First-principles data

compound; symmetry; functional; shear modulus [GPa]; Young's modulus [GPa]
tetragonal ZrScN2; P4/mmm, tetragonal; DFT (PBEsol); 180; 434
triclinic GaSb2Te2Cl4; P-1, triclinic; r2SCAN+rVV10; 6; 16